Simulation summary

[DFT-r2SCAN] orthorhombic hafnium zirconium nickel boride (HfZrNi4B4) (space group Cmmm), +1.2% [001]/[010] shear strain: density of states within about 0.2 eV of the Fermi level = 0.514 states/eV per atom, energy relative to the unstrained cell = 0.779 meV/atom, shear stress = 2.083 GPa
[WC] tetragonal ruthenium sulfide (RuS2) (space group P42/mnm): density of states within about 0.2 eV of the Fermi level = 0.394 states/eV per atom
[DFT-HSE06] tetragonal intermetallic MoCu2Ni (space group P4/mmm) (remark: doubtful: a missing or small moment may come from starting with too little spin, or none): density of states within about 0.2 eV of the Fermi level = 0.750 states/eV per atom, mean Fermi velocity = 4.140 10⁵ m/s, elastic constant C11 = 250.7 GPa, elastic constant C12 = 240.0 GPa, elastic constant C13 = 107.3 GPa, elastic constant C33 = 255.7 GPa
[vdW-DF2] Ag2ZnGeTe4 (space group I-42m): density of states within about 0.2 eV of the Fermi level = 0.327 states/eV per atom